According to HSE06+D3(BJ), Cd3Hg5O8 (P1) (remark: doubtful: it includes the strain energy of another functional's geometry) has an enthalpy of mixing ΔH_mix from the Pnma end members HgO and CdO of 15.55 meV/atom.